Computed values

r2SCAN+rVV10 with HSE06 band edges predicts that P4/nmm BiOF(001) on Cmc21 Bi2SiO5(100) has a valence offset (film less substrate) of -0.0656 eV and a conduction offset (film less substrate) of 0.400 eV. r2SCAN+rVV10 with HSE06 band edges gives a ZnO(10-10) (P6_3mc)/YScO3(110) (Pnma) heterostructure a valence offset (film less substrate) of 1.26 eV and a conduction offset (film less substrate) of -2.52 eV. r2SCAN+rVV10 with HSE06 band edges predicts that Fm-3m ThO2(111) on P42/nmc HfO2(100) has a valence offset (film less substrate) of 0.0512 eV and a conduction offset (film less substrate) of -0.222 eV. r2SCAN+rVV10 with HSE06 band edges predicts that a Rh2O3(100) (Pbcn)/Ga2O3(01-12) (R-3c) heterostructure has a valence offset (film less substrate) of 1.64 eV and a conduction offset (film less substrate) of -0.433 eV. r2SCAN+rVV10 with HSE06 band edges gives a Te(10-10) (P3_121)/BeS(110) (F-43m) heterostructure a valence offset (film less substrate) of 2.66 eV and a conduction offset (film less substrate) of -1.01 eV. r2SCAN+rVV10 with HSE06 band edges gives a CaO(100) (Fm-3m)/BaS3(001) (P-42_1m) heterostructure a valence offset (film less substrate) of 0.994 eV and a conduction offset (film less substrate) of 3.85 eV. r2SCAN+rVV10 with HSE06 band edges gives a KBr(110) (Fm-3m)/CuGaS2(101) (I-42d) heterostructure, fit 2 a valence offset (film less substrate) of -2.23 eV and a conduction offset (film less substrate) of 1.10 eV. r2SCAN+rVV10 with HSE06 band edges predicts that a BN(110) (F-43m)/InP(110) (F-43m) heterostructure has a valence offset (film less substrate) of -2.45 eV and a conduction offset (film less substrate) of 1.96 eV. r2SCAN+rVV10 with HSE06 band edges predicts that a NaI(100) (Fm-3m)/Na2Te(111) (Fm-3m) heterostructure has a valence offset (film less substrate) of -1.06 eV and a conduction offset (film less substrate) of 0.686 eV. r2SCAN+rVV10 with HSE06 band edges predicts that a Zn2SnO4(001) (Imma) [spinel (100)]/ZnSnAs2(101) (I-42d) heterostructure has a valence offset (film less substrate) of -2.77 eV and a conduction offset (film less substrate) of -0.593 eV. r2SCAN+rVV10 with HSE06 band edges predicts that a CaF2(111) (Fm-3m)/ZrSe2(0001) (P-3m1) heterostructure has a valence offset (film less substrate) of -3.44 eV and a conduction offset (film less substrate) of 5.21 eV. r2SCAN+rVV10 with HSE06 band edges predicts that a Li2Te(111) (Fm-3m)/Sm2O2Se(01-11) (P-3m1) heterostructure, fit 2 (remark: 4f levels left out) has a valence offset (film less substrate) of 0.481 eV and a conduction offset (film less substrate) of 0.429 eV.